At the DFT (r2SCAN) level, K2LiNbO4 in Pc shows a magnetic moment of 0.0 μB per atom.
According to DFT (r2SCAN), EuZnSn in Pnma has a magnetic moment of 2.4 μB per atom.
At the r²SCANh level, YCuOSe in P4/nmm shows a magnetic moment of 0.0 μB per atom.
According to hybrid DFT (HSE06), BaReO3 in Pm-3m has a magnetic moment of 0.0 μB per atom.
At the DFT (r2SCAN) level, K3LiIrO4 in C2/c shows a magnetic moment of 0.0 μB per atom.
According to r²SCAN+rVV10, Rh3Zn5 in Im-3m has a magnetic moment of 0.0 μB per atom.
According to r²SCAN+rVV10, Tl2MgPdF6 in I4/m has a magnetic moment of 0.0 μB per atom.
At the DFT (PBE) level, La2HfO4Te in P4/mmm shows a magnetic moment of 0.0 μB per atom.